Calculated properties

At the DFT-PBEsol level, the Si_B defect (site 6 of 8) in B8N7P (Pm, #6) (6.25% Si doping) shows an electronic density of states near the Fermi level (within about 0.4 eV) of 0.055 states/eV per atom. At the DFT-PBE level, the S_N defect in B1 HfN (1 out of 16) shows an electronic density of states near the Fermi level (within about 0.4 eV) of 0.306 states/eV per atom. According to r2SCAN+D3(BJ), TaMo3Se8 (Cm) has an electronic density of states near the Fermi level (within about 0.4 eV) of 0.315 states/eV per atom. According to DFT-PBE, C substituting for N (next to 4 Nb and 2 Ta) in TaNbN2 (Imm2) (1 in 16) (remark: doubtful) has an electronic density of states near the Fermi level (within about 0.4 eV) of 0.168 states/eV per atom. According to rSCAN, the O_N defect (site 1 of 2) in HfN3Zr2 (Immm, #71) (16.7% O doping) has an electronic density of states near the Fermi level (within about 0.4 eV) of 0.335 states/eV per atom. At the WC level, AgSe2Te (I4/mmm, #139) shows an electronic density of states near the Fermi level (within about 0.4 eV) of 0.464 states/eV per atom. According to SCAN, In substituting for Si in Ge7Si (R3) (1 in 4) (remark: doubtful: the average over energy may be far from the value at the Fermi level itself, and can even change the other way) has an electronic density of states near the Fermi level (within about 0.4 eV) of 0.161 states/eV per atom. According to rev-vdW-DF2, a neutral He interstitial in Nb2WMoSe8 (Pmm2) (24-atom cell) has an electronic density of states near the Fermi level (within about 0.4 eV) of 0.506 states/eV per atom.